Calculated properties

We ran RPBE on Ge diffusion along the Σ5 (310)[001] symmetric tilt grain boundary in fcc Cu (remark: the same calculation in r2SCAN missed its lab check) and found that its activation energy including any defect formation (along [001]) is 0.70 eV, its activation energy including any defect formation (along [1-30]) is 1.04 eV, its activation energy in the easiest direction minus the bulk's is -0.82 eV and its activation energy in the easiest direction minus the bulk's, plus the segregation energy is -1.14 eV.

When W self-diffusion along the Σ17 (530)[001] symmetric tilt grain boundary in bcc W is calculated with DFT-PBEsol (remark: the same calculation in r2SCAN missed its lab check), the activation energy including any defect formation (along [001]) is 2.85 eV, the activation energy including any defect formation (along [3-50]) is 2.85 eV and the activation energy in the easiest direction minus the bulk's is -2.30 eV.

When Mo self-diffusion along the Σ7 (321)[-111] symmetric tilt grain boundary in bcc Mo is calculated with DFT (r2SCAN) (remark: this method missed its lab check), the activation energy including any defect formation (along [-111]) is 2.26 eV, the activation energy including any defect formation (along [1-45]) is 3.28 eV and the activation energy in the easiest direction minus the bulk's is -2.15 eV.

We ran RPBE on O diffusion along the Σ7(321)[1̄11] STGB in fcc Rh (remark: the same calculation in r2SCAN missed its lab check) and found that its activation energy including any defect formation (along [-111]) is 0.40 eV, its activation energy including any defect formation (along [1-45]) is 0.79 eV, its activation energy in the easiest direction minus the bulk's is -0.93 eV and its activation energy in the easiest direction minus the bulk's, plus the segregation energy is -1.87 eV.

We ran RPBE on Al self-diffusion along the Σ19 (331)[1-10] symmetric tilt grain boundary in fcc Al (remark: the same calculation in r2SCAN missed its lab check) and found that its activation energy including any defect formation (along [1-10]) is 0.63 eV.

We ran RPBE on Ag diffusion along the Σ7(321)[1̄11] STGB in fcc Au (remark: the same calculation in r2SCAN missed its lab check) and found that its activation energy including any defect formation (along [-111]) is 0.61 eV and its activation energy including any defect formation (along [1-45]) is 0.66 eV.